1. clean m-HfO2(-111), Si atom (in Br3Si; bonded to 3 Br, and to O of the surface) of reacted SiBr4 (split into Br3Si (on Hf and O) and Br (on Hf)), adsorbed at an areal density of 0.76/nm²: r2SCAN on r2SCAN+rVV10 geometries (remark: other products may be lower) ground-state q_Bader(Si) 2.78 e, Bader charge on core-ionised Si, counting the hole's positive charge 1.93 e, change in adsorbate Bader electron population from the ground state to the core-hole state (overestimates electron transfer) 0.29
2. hydroxylated monoclinic ZrO2(-111) surface (4.5 bridging OH/nm²), Si atom (bonded to 4 F, and to 2 O of the surface) of intact adsorbed SiF4, adsorbed at an areal density of 0.75/nm²: r2SCAN on r2SCAN+rVV10 geometries (remark: a bond of the surface opens) ground-state q_Bader(Si) 3.29 e, Bader charge on core-ionised Si, counting the hole's positive charge 3.51 e, change in adsorbate Bader electron population from the ground state to the core-hole state (overestimates electron transfer) 0.40
3. bare, unpassivated (001) surface of the C54 polymorph of TiSi2, surface Si atom (bonded to 3 Si and 4 Ti, and to C of the adsorbate; level with the adsorbate-free surface's top heavy atom) beside intact adsorbed HCHO, adsorbed at an areal density of 0.64/nm²: r2SCAN on r2SCAN+rVV10 geometries (remark: the thin slab distorts; the surface is metastable, as it has a lower form) ground-state q_Bader(Si) 0.13 e, Bader charge on core-ionised Si, counting the hole's positive charge -0.58 e